Mg$_2$CrTaO$_6$ (P2$_1$/m)
functional: r2SCAN+U and HSE06
remark: has imaginary modes
electronic permittivity: 4.32
refractive index: 2.08
birefringence: 0.025
reflectance below the gap: 0.123
electronic polarisability: 12.8 Å³ per formula unit
highest polar longitudinal frequency: 822 cm-1

Sc$_2$VO$_5$ (P1)
functional: HSE06
electronic permittivity: 4.63
refractive index: 2.15
birefringence: 0.082
reflectance below the gap: 0.134
electronic polarisability: 11.5 Å³ per formula unit